First-principles data

crystal & space group & functional & result \\
\hline
BaSrCrRuO$_{6}$ & P6$_{3}$mc & r²SCAN & ρ 6.14 g/cc; cohesive energy per atom 5.47 eV/atom \\
AlSi (aluminum silicide) & Pmma & r²SCAN & ρ 2.52 g/cc; energy relative to the most stable decomposition products 48 meV per atom; cohesive energy per atom 4.08 eV/atom; N(E$_{F}$) 0.20 per eV per atom \\
CoMnO$_{2}$(BO$_{3}$) & P2$_{1}$/c & r2SCAN+U & ρ 4.66 g/cc; energy relative to the most stable decomposition products 110 meV per atom \\
Sr$_{3}$Ca$_{3}$Al$_{4}$Te$_{2}$O$_{18}$ & P321 & r²SCAN & ρ 5.16 g/cc; energy relative to the most stable decomposition products 72 meV per atom; cohesive energy per atom 5.50 eV/atom \\